When B20 MnSi (space group P213) (+2.25% biaxial strain in the (001) plane, other dimensions held) is calculated with r²SCAN, the density of states within about 0.2 eV of the Fermi level is 0.306 states/eV per atom, the spin polarisation near the Fermi level is -45.34 %, the largest spin moment on one atom is 2.337 μB, the energy relative to the unstrained cell is 15.73 meV/atom and the mean in-plane stress, positive in tension is 8.830 GPa. When unstrained MnSi (B20, P213) is measured, the ordered moment is 0.4 μB (for Mn, approximate, low-temperature helical phase).

We ran r²SCAN+D3(BJ) on SbAs3O2S4 (space group Cm) and found that its energy of formation is -0.45 eV/atom.